rev-vdW-DF2//r2SCAN+rVV10 run on ScF3(100) at its fivefold site, ligand transfer F* + AlCl(CH3)2 → Cl* + AlF(CH3)2, which hands Cl to a top Sc atom (originally bonded to 5 F; already with 1 Cl in place of as many F), 1.62 nm² cell (remark: not checked against measurements) finished: ΔE_min of the bound states found relative to the separated reactants = -2.08 eV
HSE06-D3(BJ)//r2SCAN+rVV10 run on MgF₂(110) surface, ligand transfer F* + Sn(acac)2 → acac* + SnF(acac), which hands acac to a top Mg atom (originally bonded to 5 F), 1.58 nm² supercell (remark: not checked against measurements) finished: ΔE_min of the bound states found relative to the separated reactants = -2.90 eV, E(separated products) − E(most strongly bound state found) = 2.22 eV
RPBE//r2SCAN+rVV10 run on GaF3(01-12) with one added GaF3 unit, ligand transfer F* + AlCl(CH3)2 → CH3* + AlFCl(CH3), which hands CH3 to the added Ga atom (originally bonded to 6 F), 2.01 nm² cell (remark: not checked against measurements) finished: ΔE_min of the bound states found relative to the separated reactants = -3.02 eV, E(separated products) − E(most strongly bound state found) = 1.50 eV
RPBE//r2SCAN+rVV10 run on α-AlF₃(011̄2) (CN = 5 site), ligand transfer F* + HBr → Br* + HF, which hands Br to a top Al atom (originally bonded to 5 F), 1.92 nm² supercell (remark: not checked against measurements) finished: ΔE_min of the bound states found relative to the separated reactants = -0.45 eV